Q: What does the study of a magnetic slab (r2SCAN) give for V₂InO₅ [Cmcm]?
A: The surface enhancement of the magnetic moment of the most magnetic element is 0.04 μ_B.

Q: What does the study of a magnetic slab (r2SCAN) give for GaCoFeV [F4̄3m]?
A: The surface enhancement of the magnetic moment of the most magnetic element is 0.78 μ_B.

Task: estimate the the study of a magnetic slab (r2SCAN) result for CoMn₂Ge [Imm2].
Answer: surface enhancement of the magnetic moment of the most magnetic element 0.39 μ_B

Q: What does the study of a magnetic slab (r2SCAN) give for L21 MnNi₂Sb?
A: The surface enhancement of the magnetic moment of the most magnetic element is 0.26 μ_B.